Computed values

[PBEsol+DMFT] Hf₃VZn₈ in Cm, monoclinic: long-time d-shell moment in the paramagnet (maximum over sites) = 2.764 Bohr magnetons, largest unscreened (instantaneous) d-shell local moment = 3.136 Bohr magnetons
[PBEsol+DMFT] InNi₅P in P4/mmm, tetragonal: long-time d-shell moment in the paramagnet (maximum over sites) = 0.050 Bohr magnetons, largest unscreened (instantaneous) d-shell local moment = 0.985 Bohr magnetons
[PBEsol+DMFT] CrFCl2 in Immm: long-time d-shell moment in the paramagnet (maximum over sites) = 3.005 Bohr magnetons, largest unscreened (instantaneous) d-shell local moment = 3.143 Bohr magnetons
[PBEsol+DMFT] Fe₃Pd₂Rh in Cmmm, orthorhombic, (1 0 0) slab, 3.8-Å-thick slab: long-time d-shell moment in the paramagnet (maximum over sites) = 2.882 Bohr magnetons, largest unscreened (instantaneous) d-shell local moment = 3.003 Bohr magnetons
[PBEsol+DMFT] Ag₅Co₇Cu₂ in P3m1, trigonal: long-time d-shell moment in the paramagnet (maximum over sites) = 1.625 Bohr magnetons, largest unscreened (instantaneous) d-shell local moment = 1.870 Bohr magnetons
[PBEsol+DMFT] ZrMnGa5 in P4/mmm, neutral Mn vacancy, 28-atom cell: long-time d-shell moment in the paramagnet (maximum over sites) = 1.665 Bohr magnetons, largest unscreened (instantaneous) d-shell local moment = 2.460 Bohr magnetons
[PBEsol+DMFT] Co₂NiRu in P4/mmm, tetragonal: long-time d-shell moment in the paramagnet (maximum over sites) = 0.813 Bohr magnetons, largest unscreened (instantaneous) d-shell local moment = 1.649 Bohr magnetons
[PBEsol+DMFT] GeHf₂Mn₃ in P6₃/mmc, hexagonal, (101̄0) slab, 8.5-Å-thick slab: long-time d-shell moment in the paramagnet (maximum over sites) = 3.156 Bohr magnetons, largest unscreened (instantaneous) d-shell local moment = 3.380 Bohr magnetons
[PBEsol+DMFT] TiV3O8 in Pm: long-time d-shell moment in the paramagnet (maximum over sites) = 0.959 Bohr magnetons, largest unscreened (instantaneous) d-shell local moment = 1.588 Bohr magnetons
[PBEsol+DMFT] BaFe₂Si₂ in I4/mmm, tetragonal: long-time d-shell moment in the paramagnet (maximum over sites) = 0.405 Bohr magnetons, largest unscreened (instantaneous) d-shell local moment = 1.717 Bohr magnetons, ratio of the quasiparticle effective mass to the band mass = 1.529
[PBEsol+DMFT] Co₃MnNiPt₄ in Imm2, orthorhombic: long-time d-shell moment in the paramagnet (maximum over sites) = 3.666 Bohr magnetons, largest unscreened (instantaneous) d-shell local moment = 3.818 Bohr magnetons
[PBEsol+DMFT] BC₃Co₄Er₄ in Fmmm, orthorhombic: long-time d-shell moment in the paramagnet (maximum over sites) = 0.733 Bohr magnetons, largest unscreened (instantaneous) d-shell local moment = 1.550 Bohr magnetons, ratio of the quasiparticle effective mass to the band mass = 2.276